Simulation summary

formula & system & functional & remark & ¹⁷O C_Q [MHz] \\
\hline
amorphous In-Ga-Zn-O (In:Ga:Zn = 3:2:1) & O atom (bonded to 2 In and 1 Zn; 2.95 Å from the defect) at interstitial H (charge -1; as a hydroxyl; nearest metals In at 2.5 Å, In at 2.6 Å, Ga at 2.6 Å, In at 2.6 Å and In at 2.8 Å) & HSE06 on r2SCAN geometries & such values missed their lab check; a learned potential made the glass; it may ionize in a larger cell; metals trap two of the electrons, and in HSE06 such forms are almost never as stable as charge +1 & 4.25 \\
a-Ga-Zn-O (cation ratio Ga:Zn = 5:1) & O atom (bonded to 3 Ga; 2.72 Å from the defect) at an O vacancy holding two H (charge 0; as two H on metals; the missing O was bonded to 3 Ga; nearest metals Ga at 1.9 Å, Ga at 2.1 Å, Ga at 2.6 Å, Ga at 3.0 Å and Ga at 3.4 Å) & LAK on r2SCAN geometries & such values missed their lab check; a learned potential made the glass & 6.07 \\